(10-10) CsK2At3 surface (P-3m1, trigonal), 9.0 Å thick by PET-MAD-S 1.6+D3(BJ) (machine-learned potential) => E_surf 0.26 J/m2
NiAu (P4/nmm), (001) surface, 20.8 Å film by LDA => E_surf 1.33 J/m2
(100) Ba2Ag3Se2S2 surface (I4/mmm, tetragonal), 9.5 Å thick by rev-vdW-DF2 (remark: doubtful: it includes the strain energy of another functional's geometry) => E_surf 0.56 J/m2
(110) cubic Li2S surface, 12.0 Å thick by vdW-DF (remark: doubtful: it includes the strain energy of another functional's geometry) => E_surf 0.68 J/m2
InAl2BAs4 (R3m), (11-20) surface, 7.9 Å film by PET-OMAD-S (machine-learned potential) => E_surf 0.46 J/m2
PbSnS2 (Pmmn), (010) surface, 11.7 Å film by WC (remark: doubtful: it includes the strain energy of another functional's geometry) => E_surf 0.16 J/m2
VMoRu (P4/nmm), (101) surface, 11.5 Å film by r2SCAN => E_surf 3.16 J/m2
(100) NiCu3 surface (I4/mmm, tetragonal), 7.1 Å thick by PET-OMat-S (machine-learned potential) => E_surf 1.82 J/m2
(100) CsYbI3 surface (Pnma, orthorhombic), 8.6 Å thick by r2SCAN => E_surf 0.20 J/m2
(100) CdZn2SSe2 surface (I-4m2, tetragonal), 4.0 Å thick by HSE06 => E_surf 0.27 J/m2
(11-20) AlBNP surface (P3m1, trigonal), 7.9 Å thick by BEEF-vdW (remark: doubtful: it includes the strain energy of another functional's geometry) => E_surf 1.35 J/m2
Au5AgZn4 (P4/mmm), (110) surface, 4.3 Å film by LDA (remark: doubtful: it includes the strain energy of another functional's geometry) => E_surf 1.60 J/m2
(010) LaYPt2 surface (Amm2, orthorhombic), 3.8 Å thick by HISS (remark: doubtful: it includes the strain energy of another functional's geometry) => E_surf 1.08 J/m2
(11-20) ordered In0.25Ga0.75P0.25As0.75 surface (R3m, rhombohedral), 10.1 Å thick by r²SCAN+D4 => E_surf 0.76 J/m2
(100) Pb4CdTe5 surface (C2/m, monoclinic), 7.7 Å thick by HISS (remark: doubtful: it includes the strain energy of another functional's geometry) => E_surf 0.38 J/m2
UBiTe (P4/nmm), (100) surface, 10.9 Å film by HSE06 (remark: doubtful: it includes the strain energy of another functional's geometry) => E_surf 0.69 J/m2